Computed values

At the r²SCAN level, a hafnium dopant on a zinc site in cubic magnesium zinc selenide MgZn3Se4 in P-43m (atomically ordered alloy) shows a Bader charge of the Hf atom in charge state +2 of 2.07 e, a Bader charge of the Hf atom in charge state +1 of 1.77 e and a Bader charge of the Hf atom in charge state 0 of 1.89 e.
According to r²SCAN, a hafnium dopant on an aluminum site in cubic indium aluminum phosphide InAl3P4 in P-43m (atomically ordered alloy) has a Bader charge of the Hf atom in charge state +1 of 1.95 e.
According to r²SCAN, a hafnium dopant on a zinc site in cubic magnesium zinc selenide MgZn7Se8 in F-43m (ordered-alloy cell, site 4b, Se coordination number 4, mean interatomic distance to these Se atoms 2.47 Å) has a Bader charge of the Hf atom in charge state +2 of 2.06 e.
According to r²SCAN+rVV10, a top Hf atom (originally bonded to 6 F) carrying 4 OCH3 (the surface has 4 F fewer) on HfF4 (amorphous) (simulation cell with a 1.39 nm² cross-section parallel to the surface) (remark: a state may be metastable; one site of one small amorphous model) has a Bader partial charge on the hafnium atom of 2.73 e, a total ligand charge by Bader partitioning of -2.45 e, an outward relaxation of the Hf atom of 0.11 Å, a shortest Hf–surface bond length of 2.14 Å and a remaining back-bond count of the Hf atom to the surface of 2.
At the r²SCAN+rVV10 level, a top Hf atom (originally bonded to 6 F) carrying 2 CH3CN on HfF4 (100) surface (simulation cell with a 1.52 nm² cross-section parallel to the surface) (remark: a state may be metastable) shows a Bader partial charge on the hafnium atom of 2.92 e, a total ligand charge by Bader partitioning of 0.19 e, an outward relaxation of the Hf atom of 0.12 Å, a shortest Hf–surface bond length of 2.08 Å and a remaining back-bond count of the Hf atom to the surface of 5.
According to r²SCAN+rVV10, a top Hf atom (originally bonded to 6 F; already out on the surface, 6.3 Å from its lattice site) on HfO2(-111) (monoclinic, fluorinated surface, 18.3 F/nm²) (rebuilt surface, 1.31 nm² simulation cell) (remark: the surface has many rebuilt forms, and lower ones may exist; the surface is metastable, as it has a lower form) has a Bader partial charge on the hafnium atom of 2.85 e and a shortest Hf–surface bond length of 2.19 Å.